DFT results

Within optB88-vdW//rev-vdW-DF2, the reaction BF3* → BF2* + F* on Rh(100) (remark: the same calculation in rev-vdW-DF2 missed its lab check) is found to have a reaction barrier measured from the adsorbed reactant of 0.75 eV and an apparent activation energy relative to the gas-phase reactant of 0.48 eV.

A loss peak (mostly the O-H stretch of OH bonded to Al and In) in the infrared difference spectrum (after less before, reacting groups only, field normal to the surface, 20 cm-1 line width) of the step O-H* + O-AlMe2* → (O)2AlMe* + CH4 (earlier: AlMe3 monomer binds at O-H and loses Me as CH4) on amorphous InGaZnO4 with 6.9 OH per nm² (1.2 nm² cell) was studied in r2SCAN+rVV10 (remark: not checked against measurements; one small patch, and a learned potential made the glass; noisy force constants; the product may have lower forms), where its I_IR lost per cell (one line of equal height) equals 19 km/mol.

Within PBEsol on r2SCAN geometries, dissolved Ta in V2N (P-31m) (rich limits set by the pure elements or spontaneous vacancies, ignoring other compounds) (remark: not checked against measurements; this route is in doubt) is found to have a Q_int (equilibrium, V-rich, from the most stable site) of 6.91 eV and a Q_int (equilibrium, N-rich, from the most stable site) of 8.60 eV.

the reaction Si2H6* → 2 SiH3* on Si-terminated CoSi2(111) precovered with 3.4 acac per nm² (1.49 nm² cell, acac: acetylacetonate) was studied in harmonic transition-state theory on RPBE//rev-vdW-DF2 (remark: the layer has a lower arrangement that the search missed; the barrier may be too high, as the path starts above the reactants' lowest state; the surface itself rearranges; the layer rearranges into a higher form than its reference, and a lower one may exist; the barrier may be too low, as DFT didn't follow the whole path; the reactant is unbound in this method, so this means little), where its log10 k_f(200 °C) in s⁻¹ equals -17.1, its log10 k_f(300 °C) in s⁻¹ equals -12.1 and its log10 k_f(400 °C) in s⁻¹ equals -8.6.